r2SCAN+rVV10 run on HgSn15S16 in Cmc21 finished: shear modulus = 19 GPa, Young's modulus = 48 GPa
r²SCAN run on NaCaBiWO6 in No. 146, (10-14) slab finished: surface energy = 0.7 J/m2
r²SCAN run on BaPdSnSe4 in No. 140 finished: energy of formation = -1.0 eV/atom
r²SCAN run on CsNiPd14BS2 in No. 1 (remark: the magnetic order is undecided) finished: net moment = 0.1 μB/atom
r2SCAN+rVV10 run on BaAc2GeSe2 in Pmma finished: density = 6.69 g/cm³, energy above competing phases = 24 meV/atom, cohesive energy = 5.09 eV/atom, states at Fermi level = 0.10 per eV per atom
r²SCAN run on Zn2GaPN4 in No. 82 finished: density = 5.63 g/cm³, energy above competing phases = 12 meV/atom, cohesive energy = 4.14 eV/atom
r²SCAN run on V2TcFe in Fm-3m finished: computed band gap = 0.0 eV
DD-RSH-CAM with spin-orbit coupling run on W3SeF16 in No. 2 finished: computed excess of the least direct gap over the band gap by DD-RSH-CAM = 0.02 eV
r²SCAN run on Rb2La2Ta2O9 in P4/mmm finished: density = 5.81 g/cm³, energy above competing phases = 118 meV/atom, cohesive energy = 6.44 eV/atom
r²SCAN run on Hf3SnN2 in No. 194 finished: volume = 15 Å³/atom
r²SCAN run on Nb3V5O20 in No. 75 finished: shear modulus = 43 GPa, Young's modulus = 96 GPa
r²SCAN run on La3Pd2 in No. 12 finished: volume = 29 Å³/atom
r²SCAN run on Al5Ge in No. 65, (100) slab finished: work function = 4.3 eV
r²SCAN run on Ti7N8 in R3m finished: shear modulus = 176 GPa, Young's modulus = 430 GPa
r²SCAN run on Sr2ScV2O9 in No. 11 finished: bulk modulus = 68 GPa
r²SCAN run on BaCdTe2 in Pnma finished: energy of formation = -1.3 eV/atom
r²SCAN run on Sc2Zr2GeSi2Se in No. 63 finished: shear modulus = 70 GPa, Young's modulus = 174 GPa
r²SCAN run on La2ZnP4 in No. 4, (100) slab finished: ionization energy = 3.1 eV
r²SCAN run on delafossite CuInO2 in No. 166, elements: metals finished: energy of the cheapest swap of two unlike atoms = 2.40 eV
r²SCAN run on WO3 in No. 57 (remark: no self-trapped carrier was found) finished: electron self-trapping energy = 0.00 eV
r2SCAN+U run on Ra2CePtO6 in No. 194 finished: energy of formation = -2.6 eV/atom
r2SCAN+rVV10 run on LaAgTe2 in No. 166 finished: volume = 42 Å³/atom
r²SCAN run on NbGe2 in No. 139, spin-paired calculation finished: shear modulus = 123 GPa, Young's modulus = 290 GPa
r2SCAN+U run on LiMnPO4 in Pnma, (101) surface finished: surface energy = 0.7 J/m2